NdNiSi$_{3}$ [Cmmm] by r2SCAN, harmonic → lowest zone-center optical phonon frequency from r2SCAN (imaginary modes shown as negative) 68 1/cm, highest zone-centre mode frequency from r²SCAN, neglecting LO–TO splitting 478 1/cm, r2SCAN minimum phonon frequency ω$_{min}$ over cell-doubling modes (< 0 if imaginary) 25 1/cm, wavenumber of the largest imaginary mode at the r²SCAN level (written as negative, 0 if absent) 0 1/cm, highest frequency in the r²SCAN phonon dispersion 478 1/cm, centre of gravity of the r²SCAN vibrational density of states 235 1/cm